- ZrSn₂SiO₈ (Cmm2, No. 35): DFT (PBEsol) effective mass of electrons 0.34 m_0
- ordered Cd₀.₂Zn₀.₈S₀.₂Te₀.₈ (Imm2, No. 44): DFT-LDA effective mass of electrons 0.07 m_0
- InAl₂P₂As (Cm, No. 8): MS-B86bl (remark: doubtful) effective mass of electrons 0.34 m_0
- Ag₂SiS₃ (Cc, No. 9): PBEsol+D3 effective mass of electrons 0.19 m_0
- SrMg₂BiSb (Cmcm, No. 63): r2SCAN+rVV10 (remark: doubtful) effective mass of electrons 0.31 m_0
- ordered MgAl₁.₅Ga₀.₅O₄ (Cm, No. 8): WC effective mass of electrons 0.38 m_0
- BaMgSnSe₄ (P4/nbm, No. 125): DFT (PBEsol) effective mass of electrons 0.30 m_0
- As4Se4Br3Cl (Cm): r2SCAN+D3(BJ) effective mass of electrons 0.39 m_0